- full-Heusler HfPd2Sn, under biaxial strain of -0.8% in the (001) plane: BEEF-vdW electronic density of states near the Fermi level (within about 0.2 eV) 0.410 states/eV per atom, average Fermi velocity 5.120 10⁵ m/s, energy relative to the unstrained structure -0.327 meV per atom, mean in-plane stress σ_∥ (positive = tensile) 0.225 GPa
- HfTaC2 (Pmmn): HSE06 electronic density of states near the Fermi level (within about 0.2 eV) 0.202 states/eV per atom
- Au2SnSr (R-3m): r2SCAN electronic density of states near the Fermi level (within about 0.2 eV) 0.353 states/eV per atom, average Fermi velocity 9.286 10⁵ m/s, intraband plasma frequency ω_p (isotropic average) 5.577 eV, ab-plane unscreened plasma frequency 6.656 eV, ρ_0λ averaged over transport directions 15.83 10⁻¹⁶ Ω m², basal-plane ρλ 11.26 10⁻¹⁶ Ω m²
- Ag2AuZr (I-4m2): LDA electronic density of states near the Fermi level (within about 0.2 eV) 0.665 states/eV per atom, average Fermi velocity 4.195 10⁵ m/s
- SrCdIn (C2/m): AM05 electronic density of states near the Fermi level (within about 0.2 eV) 0.470 states/eV per atom
- Ge2Zn (Fm-3m): r2SCAN+rVV10 (remark: doubtful: the k-mesh, or the interpolation on it, may be too coarse) electronic density of states near the Fermi level (within about 0.2 eV) 0.145 states/eV per atom
- SbZn2 (P63/mmc), at the lattice parameters of Au2Sb: PBEsol electronic density of states near the Fermi level (within about 0.2 eV) 0.417 states/eV per atom, intraband plasma frequency ω_p (isotropic average) 7.974 eV, ab-plane unscreened plasma frequency 7.136 eV, ħω_p,c 9.429 eV, ρ_0λ averaged over transport directions 9.010 10⁻¹⁶ Ω m², basal-plane ρλ 11.14 10⁻¹⁶ Ω m²
- Zr4N3 (I4/mmm): r2SCAN electronic density of states near the Fermi level (within about 0.2 eV) 0.479 states/eV per atom
- Ir3Ti4W (I4/mmm): LDA electronic density of states near the Fermi level (within about 0.2 eV) 0.560 states/eV per atom
- Nb3Mo3CuAl (R3): BEEF-vdW electronic density of states near the Fermi level (within about 0.2 eV) 1.139 states/eV per atom
- CoNbPtSi2 (I-4m2): r2SCAN electronic density of states near the Fermi level (within about 0.2 eV) 0.721 states/eV per atom
- AlCuRu2 (Fm-3m): HSE06 electronic density of states near the Fermi level (within about 0.2 eV) 0.986 states/eV per atom, average Fermi velocity 4.047 10⁵ m/s, G_VRH 98.33 GPa, modulus of elasticity (Hill average) 257.7 GPa, polycrystalline Poisson's ratio ν (Hill average) 0.310, longitudinal wave velocity of the polycrystalline aggregate 6.159 km s⁻¹